Computed values

12-cation-layer α-Al$_{2}$O$_{3}$(10$\bar{1}$0) slab (corundum, R$\bar{3}$c) in vacuum, indexed on a 4.8 × 4.8 × 13.0 Å cell, with 2 H2O taken up on each face per 62 Å² cell / LDA on r2SCAN+rVV10 geometries (remark: not checked against measurements) / E$_{rel}$ (refs. bulk R$\bar{3}$c α phase and free H$_{2}$O, 0 K) 201.4 meV per cation